When the gas-phase oxidative addition of HI to RhCl(CO) to form RhHClI(CO) is calculated with transition-state theory with Eckart tunneling on ωB97M-V//ωB97X-D3(BJ) (remark: this method missed its lab check on rates; needs a change of spin, so may be far slower; overstated, as the saddle lies below the reactants; may be far slower at low pressure), the log10 P_rxn (per collision, singlet channel, T = 100 °C, high-pressure limit) is -0.1, the log10 P_rxn (per collision, singlet channel, T = 200 °C, high-pressure limit) is -0.3, the log10 P_rxn (per collision, singlet channel, T = 300 °C, high-pressure limit) is -0.6 and the log10 P_rxn (per collision, singlet channel, T = 400 °C, high-pressure limit) is -0.9.

When the exchange reaction BCl3(g) + AlI3(g) → BCl2I(g) + AlClI2(g) is calculated with transition-state theory with Eckart tunneling on ωB97M-V//ωB97X-D3(BJ) (remark: not checked against measurements; overstated, as the saddle lies below the reactants), the log10(k∞/k_coll) at 100 °C is -4.6, the log10(k∞/k_coll) at 200 °C is -4.8, the log10(k∞/k_coll) at 300 °C is -4.9 and the log10(k∞/k_coll) at 400 °C is -4.9.

When the reaction MoCl5 → MoCl4* + Cl* at a full inhibitor layer of 2,2,6,6-tetramethyl-3,5-heptanedione (enol) (bound by Hthd → C11H19O2* + ½ H2; 1.3 per nm²), less one molecule per cell, on pristine W(110) (1.48 nm² supercell, gas pressure 10 Pa) is calculated with transition-state theory on r2SCAN+rVV10 (remark: not checked against measurements; an unconfirmed saddle; with estimated vibrations), the log10 of the reactive sticking coefficient at 400 °C is 0.0.

We ran transition-state theory on r2SCAN+rVV10 on the reaction O-H* + HfCp(OMe)3 → O-Hf(C5H5)(OMe)2* + MeOH (with further changes of bonds; HfCp(OMe)3 = (cyclopentadienyl)trimethoxohafnium) on TiN(111) surface with a full O monolayer at bulk-continuation N sites, one in three O present as O-H (0.93 nm² supercell, gas pressure 10 Pa) (remark: this method missed its lab check on sticking probabilities; an upper limit; no saddle was found) and found that its log10 of the reactive sticking coefficient at 250 °C is 0.0.

When the reaction Hf(NO3)4 → HfN4O12* (with its ring open) at a full inhibitor layer of bis(dimethylamino)dimethylsilane (bound by SiMe2(NMe2)2 → SiC6H17N2* + ½ H2; 1.9 per nm²), less one molecule per cell, on pristine Ru(0001) (1.57 nm² supercell, gas pressure 10 Pa) is calculated with transition-state theory on r2SCAN+rVV10 (remark: not checked against measurements; an upper limit; with estimated vibrations), the log10 of the reactive sticking coefficient at 250 °C is 0.0.

We ran transition-state theory with Eckart tunneling on ωB97M-V//ωB97X-D3(BJ) on the gas-phase oxidative addition of Si2H6 to Ir(CH2CHCH2)(CO)2 to form Ir(CH2CHCH2)(SiH3)2(CO)2 (remark: this method missed its lab check on rates; may be far slower at low pressure) and found that its log10(k∞/k_coll) at 100 °C is -9.4, its log10(k∞/k_coll) at 200 °C is -8.6, its log10(k∞/k_coll) at 300 °C is -8.0 and its log10(k∞/k_coll) at 400 °C is -7.7.

We ran transition-state theory on rev-vdW-DF2//r2SCAN+rVV10 on the reaction [C2H5O]* + Hf(NMe2)4 → NMe2* + [C2H5O]Hf(NMe2)3 (Hf(NMe2)4 = tetrakis(dimethylamido)hafnium) at a full inhibitor layer of ethanol (bound by EtOH + OH* → C2H5O* + H2O; 4.1 per nm²) on amorphous TiO2 with 4.1 OH per nm² (1.46 nm² cell, gas at 10 Pa) (remark: not checked against measurements; no saddle was found; one patch of a glass that a learned potential made; the products lie above the transition state; with estimated vibrations) and found that its log10 of the reactive sticking coefficient at 250 °C is -0.3.

When the gas-phase ligand exchange Ru(EtCp)2 + Al(CH3)3 → Ru(EtCp)(CH3) + Al(EtCp)(CH3)2 is calculated with transition-state theory with Eckart tunneling on ωB97M-V//ωB97X-D3(BJ) (remark: not checked against measurements; in ωB97M-V at 300 °C it's limited by the products' separation, so only an upper bound), the log10(k∞/k_coll) at 100 °C is -40.2, the log10(k∞/k_coll) at 200 °C is -31.3, the log10(k∞/k_coll) at 300 °C is -25.6 and the log10(k∞/k_coll) at 400 °C is -22.2.

When the gas-phase reaction MoOCl4 + Si(OCH3)(OSiH3)3 → MoO(CH3O)Cl3 + SiCl(OSiH3)3 (second reactant: a molecular model of a methoxy group; surface modeled: silica) is calculated with transition-state theory with Eckart tunneling on ωB97M-V//ωB97X-D3(BJ) (remark: not checked against measurements), the log10(k∞/k_coll) at 100 °C is -14.3, the log10(k∞/k_coll) at 200 °C is -13.0, the log10(k∞/k_coll) at 300 °C is -12.0 and the log10(k∞/k_coll) at 400 °C is -11.3.

When the reaction [C4H9S]* + Ru(EtCp)2 → EtCp* + [C4H9S]Ru(EtCp) (Ru(EtCp)2 = bis(ethylcyclopentadienyl)ruthenium) at a full inhibitor layer of butanethiol (bound by BuSH + OH* → C4H9S* + H2O; 5.6 per nm²) on Cu2O(100) with 5.6 bridging OH/nm² (model of native copper oxide) (1.43 nm² supercell, gas pressure 10 Pa) is calculated with transition-state theory on rev-vdW-DF2//r2SCAN+rVV10 (remark: not checked against measurements; a surface atom is drawn up, over an unknown barrier; an inhibitor lifts off the surface, over an unknown barrier; from a constrained structure, not a true saddle; with estimated vibrations), the log10 of the reactive sticking coefficient at 250 °C is -59.0.

We ran transition-state theory with Eckart tunneling on ωB97M-V//ωB97X-D3(BJ) on the gas-phase reaction Si(CH3)3(N(CH3)2) + C6H5OH → Si(CH3)3(OC6H5) + HN(CH3)2 (second reactant: a molecular model of a phenolic hydroxyl; surface modeled: an oxidised carbon mask, or a resist) (remark: not checked against measurements; part of the path wasn't followed, so the barrier may be higher) and found that its log10(k∞/k_coll) at 100 °C is -13.7, its log10(k∞/k_coll) at 200 °C is -12.3, its log10(k∞/k_coll) at 300 °C is -11.5 and its log10(k∞/k_coll) at 400 °C is -10.9.

We ran transition-state theory on ωB97M-V//r2SCAN+rVV10 on the reaction O-H* + Ru(EtCp)2 → O-Ru(EtCp)* + EtCpH (Ru(EtCp)2 = bis(ethylcyclopentadienyl)ruthenium) at a full inhibitor layer of acetylacetone (enol) (bound by Hacac + OH* → C5H7O2* + H2O; 3.0 per nm²), less one molecule per cell, on monoclinic ZrO2(-111), hydroxylated (4.5 bridging OH per nm²) (1.33 nm² supercell, gas pressure 10 Pa) (remark: not checked against measurements; no saddle was found; the products lie above the transition state; the reference layer relaxed to a lower form; with estimated vibrations) and found that its log10 of the reactive sticking coefficient at 250 °C is -18.3.